DFT results

Nb2IrPdSi2(010) surface [Pmc21, no. 26], 22.0 Å film
functional: LDA
work function: 4.5 eV

Ba3Pt7Ga2 [C2/m, no. 12]
functional: rev-vdW-DF2
remark: doubtful: it includes the strain energy of another functional's geometry
enthalpy of formation: -0.8 eV/atom

Ni3Fe5 [Cmmm, no. 65]
functional: WC
remark: doubtful: it includes the strain energy of another functional's geometry
enthalpy of formation: 0.0 eV/atom

MnGa4 [R-3m, no. 166], copper at the gallium position, 1 in 24
functional: HSE06
electronic density of states near the Fermi level (within about 0.4 eV): 0.230 states/eV per atom
total spin moment per cell: 0.000 μB
highest spin moment of any atom: 2.629 μB

Fe3PtPdNi3 [P4mm, no. 99], neutral antisite platinum on the palladium sublattice, 32-atom cell
functional: PBEsol
electronic density of states near the Fermi level (within about 0.4 eV): 1.005 states/eV per atom
near-EF spin polarization: -41.07 %
total spin moment per cell: 43.93 μB
highest spin moment of any atom: 2.920 μB

ScZr2Rh4Zn [R-3m], (11-20) surface, 11.2 Å film
functional: PET-MAD-S 1.6 (machine-learned potential)
E_surf: 1.8 J/m^2

Pd6CuAl2 [Fmmm, no. 69]
functional: r2SCAN+D3(BJ)
electronic density of states near the Fermi level (within about 0.2 eV): 0.314 states/eV per atom

InAu2SbBi2 [R3m, no. 160]
functional: PBEsol
volume: 26 Å³ per atom